Calculated properties

When monoclinic NpIn2CdCl8 (space group P2/m) is calculated with r2SCAN+U, the largest local spin moment inside an integration sphere is 2.90 μ_B.
We ran DFT (r2SCAN) on orthorhombic MgCa2Sr5 (space group Pbam) and found that its EFG V_zz (Ca) is -0.55 ×10²¹ V/m², its η_Q(Ca) is 0.14, its Ca NQCC (absolute value) is 0.538 MHz, its highest NQR transition frequency for Ca is 0.115 MHz, its EFG V_zz (Mg) is -0.57 ×10²¹ V/m² and its η_Q(Mg) is 0.30.
We ran DFT (r2SCAN) on W2RhB2 (space group P4/mbm) and found that its electronic density of states at the Fermi level N(E_F) is 0.33 per eV per atom.
We ran DFT (r2SCAN) on Ho4TiO4Se4 (space group C2/m) and found that its E_f is -2.98 eV/atom.